Simulation summary

According to r2SCAN+rVV10, MgSn4As5 (#156) has a shortest Mg–As bond length of 2.47 angstrom and a shortest Sn–As bond length of 2.52 angstrom.

At the r2SCAN+rVV10 level, C12H8CuN2O4 (Cc) shows an electron m* (∥ a) of 31 m_0.

According to r2SCAN+U+rVV10, Zn2MnCl6 (#15) has a principal EFG component V_zz at the Zn site of 2.06 ×10²¹ V/m², a η_Q(Zn) of 0.32, an abs(C_Q) for Zn of 6.06 MHz, a frequency of the uppermost Zn NQR line of 1.78 MHz, a principal EFG component V_zz at the Mn site of 1.25 ×10²¹ V/m² and a η_Q(Mn) of 0.67.

According to r²SCAN, Mn2Fe5Al (#139) has a Mn 3d partial density of states at the Fermi level per eV per Mn atom of 0.34, a Fe 3d partial density of states at the Fermi level per eV per Fe atom of 0.38 and an Al 3p partial density of states at the Fermi level per eV per Al atom of 0.17.

According to r²SCAN, A15 V3Pd has a ΔH_f of -0.16 eV per atom.

According to r²SCAN, Ir-193 Mossbauer data on IrBe5 (#216) has an isomer shift at Ir nuclei with respect to a metallic Ir absorber of 0.27 mm/s and a quadrupole splitting ΔE_Q of Ir of 0.00 mm/s.

At the r²SCAN level, KGaBr6 (P1) shows a r2SCAN gap without SOC of 2.46 eV.

At the r²SCAN level, LiMgInMo3O12 (P-1) shows a mean Li Bader volume of 3.3 Å^3, a mean Mg Bader volume of 4.7 Å^3, a mean In Bader volume of 11.5 Å^3, a mean Mo Bader volume of 11.0 Å^3 and a mean O Bader volume of 17.3 Å^3.

According to r²SCAN, ZrRhIrZn (#216) has a modulus of rigidity (G) of 78.3 GPa, an elastic modulus (E) of 208 GPa, a Poisson ratio (ν) of 0.33, a mass per unit volume of 12.1 g/cm³, a bulk modulus (K) of 205 GPa and a universal anisotropy index A^U of 0.46.

At the r²SCAN level, Y2ScIn (#44) shows a density of states at the Fermi level of 0.94 per eV per atom.

At the r2SCAN+rVV10 level, TiSbO3Cl (#12) shows a m_e* of 2.10 m_0.

At the r2SCAN+rVV10 level, CaScTe2 (#166) shows a ΔH_f of -1.58 eV per atom.

At the r²SCAN level, CoRhIr (#44) shows a shortest Rh–Ir bond length of 2.60 angstrom and a shortest Co–Ir bond length of 2.62 angstrom.

At the r²SCAN level, La3GdCu2O8 (#99) shows an energy above the convex hull of 6 meV per atom, a crystal binding energy relative to isolated atoms of 6.18 eV per atom and a mass per unit volume of 7.05 g/cm³.

At the r²SCAN level, Y3CrSe6 (Pnnm) shows a mean atomic volume of 23.0 A^3/atom.

At the r2SCAN+rVV10 level, sulvanite-type copper vanadium telluride shows a modulus of rigidity (G) of 22.2 GPa, an elastic modulus (E) of 55.5 GPa, a Poisson ratio (ν) of 0.25, a mass per unit volume of 6.25 g/cm³, a bulk modulus (K) of 37.0 GPa and a universal anisotropy index A^U of 0.01.